Compound, Space group, Method, Result
trigonal Ca2TeBr2, P-3m1, r2SCAN+rVV10, hole effective mass mh* in the (001) plane 0.73 m0
monoclinic C20H30F6FeP, C2/m, r2SCAN+rVV10, hole mass 3° off the a-axis 30 m0